Simulation summary

Calculations on lead mercury sulfide (PbHgS2) in R-3m with PBE yield an atomic volume of 24.3 Å3/atom. With r2SCAN, we obtain for MoC in P63/mmc an atomic volume of 10.5 Å3/atom. With PBE, we obtain for Al4PAs3 in Cc (remark: doubtful) an electron band mass of 0.32 m_e. Calculations on tungsten molybdenum selenide (WMoSe4) in P2_1/m (uniaxial [100] strain of -1.2%) with SevenNet-l3i5+D3(BJ) (machine-learned potential) yield an atomic volume of 20.5 Å3/atom.